Within r²SCAN+U, HgNiPt3O8 (R-3m) is found to have a compression modulus of 110 GPa.
Within r2SCAN, As4 Ba1 Ca1 Cu3 Fe1 (Cmmm, no. 65) is found to have a density of 6.16 g/cm³, an energy relative to competing phases of 19 meV/atom, an atomization energy per atom of 3.82 eV per atom and a N(E_F) of 0.30 per eV per atom.
Co2 Si2 Y1 (I4/mmm, no. 139) was studied in r2SCAN, where its magnetic moment per atom equals 0.0 μB/atom.
Within r2SCAN, Cu3 Ir2 Sc1 Sn5 Zr4 (C2, no. 5) is found to have an E_form of -0.7 eV per atom.
Al5 Cu6 Ir1 Te12 (I4̄, no. 82) was studied in r²SCAN+rVV10, where its shear modulus equals 20 GPa and its Young modulus equals 55 GPa.
Sr1 Te6 Th1 Y2 (C2/m, no. 12) (element: Te) was studied in r²SCAN+rVV10, where its surface V_Te formation energy equals 3.81 eV.
The (0001) surface of KMg4P3 (R-3m) was studied in r2SCAN, where its specific surface energy equals 0.5 J/m^2.
Ge1 O6 Pa2 (P1̄, no. 2) was studied in r²SCAN+rVV10, where its density equals 8.39 g/cm³, its energy relative to competing phases equals 97 meV/atom and its atomization energy per atom equals 7.12 eV per atom.